PBE run on HfSnS4 (space group Cmmm, orthorhombic) finished: near-Fermi-level density of states (DOS, window half-width ≈ 0.2 eV) = 0.105 states/eV per atom
PBE run on TiNbN2 (space group P4/mmm, tetragonal) finished: near-Fermi-level density of states (DOS, window half-width ≈ 0.2 eV) = 0.467 states/eV per atom
LDA run on perovskite-type YRh3B finished: near-Fermi-level density of states (DOS, window half-width ≈ 0.2 eV) = 0.676 states/eV per atom
PBE+D3(BJ) run on iridium ditelluride (space group P-3m1, trigonal) finished: near-Fermi-level density of states (DOS, window half-width ≈ 0.2 eV) = 0.569 states/eV per atom, mean carrier speed at the Fermi energy = 6.055 10⁵ m/s
SCAN run on Ti2MnOs (space group Fm-3m) finished: near-Fermi-level density of states (DOS, window half-width ≈ 0.2 eV) = 0.531 states/eV per atom, mean carrier speed at the Fermi energy = 4.969 10⁵ m/s, spin polarization near the Fermi level = -55.12 %, maximum local spin moment = 0.975 μ_B
PBE run on WNbMo2 (space group C2/m) finished: near-Fermi-level density of states (DOS, window half-width ≈ 0.2 eV) = 0.453 states/eV per atom, mean carrier speed at the Fermi energy = 7.439 10⁵ m/s
WC run on HfNbTi2Si4 (space group Pmmm, orthorhombic), at 2.5 GPa finished: near-Fermi-level density of states (DOS, window half-width ≈ 0.2 eV) = 0.570 states/eV per atom
r²SCAN run on KCu4Se3 (space group P4/mmm), +1.2% uniaxial strain along [100] finished: near-Fermi-level density of states (DOS, window half-width ≈ 0.2 eV) = 0.421 states/eV per atom, E_strain = 0.400 meV per atom, uniaxial tensile stress (negative in compression) = 0.637 GPa